ωB97X-D3(BJ) gives gaseous WH5⁻ (triplet, anion of: tungsten pentahydride) a center-to-ligand d_min(W–H) of 1.733 Å, a center-to-ligand d_max(W–H) of 1.873 Å, a smallest H–W–H valence angle of 78 degrees and a largest H–W–H bond angle of 176 degrees. ωB97X-D3(BJ) predicts that gaseous WH2F4⁺ (doublet, rearranged, cation of: tetrafluorodihydridotungsten) has a shortest W–H interatomic distance of 2.217 Å and a shortest W–F interatomic distance of 1.796 Å.